Computed values

compound, symmetry, system, method, lattice constant a [Å], lattice constant b [Å], lattice constant c [Å], density [g/cm³], mean distance to the nearest neighbour [Å], shortest distance from Si to its first shell of neighbours [Å]
GeSi3O8, #71, -1.5% uniaxial strain along [010], DFT (PBEsol), 5.486, 5.892, 6.022, 4.860, 1.777, 1.755